Simulation summary

According to r²SCAN+rVV10//PBE0-D3(BJ), the gas-phase reaction Al(CH3O)I2 → Al(CH3O)I + I (remark: not checked against measurements) has a reaction enthalpy at 298 K of 322.5 kJ/mol.
At the rev-vdW-DF2 level, the reaction Co(CH3C(O)CHC(CH2)O)(acac)2* → Co(acac)2* + CH3C(O)CHC(CH2)O* on Co/Si-terminated CoSi(100) (acac: acetylacetonate) (remark: this method missed its lab check; the barrier may be too low, as DFT didn't follow the whole path; the barrier may be far too high, as the path may not begin at the reactant's lowest pose) shows an activation barrier from the adsorbed reactant of 0.86 eV.